At the r2SCAN+rVV10 level, Li2CdSiSe4 in I-4 shows a volumetric mass density of 4.08 g/cm^3, a ΔE vs. competing phases of 7 meV atom⁻¹ and an energy of cohesion of 3.47 eV per atom.
At the DFT-r2SCAN level, Cu3In3O8 in P2_1/c, #14 shows a volumetric mass density of 6.50 g/cm^3, a ΔE vs. competing phases of 32 meV atom⁻¹ and an energy of cohesion of 4.26 eV per atom.